First-principles data

Crystal	Space group	Theory	Remark	Result
Cd₂GaPN₄	Pmn2₁	WC	doubtful: it includes the strain energy of another functional's geometry	E_f -0.22 eV atom⁻¹
BeCd₂ZnSe₄	R3m	r2SCAN	-	volumetric mass density 5.262 g/cm^3; average distance from each atom to its closest neighbor 2.445 Å; a-axis length 4.063 Å; lattice parameter c 40.73 Å; mean radius of the first coordination shell around the selenium site 2.495 Å
SrSn₂Sb₂	C2/m	r²SCAN50	-	calculated bandgap energy 1.22 eV
In₄NP₃	Pmm2	optB88-vdW	-	atomic volume 23.9 Å³/atom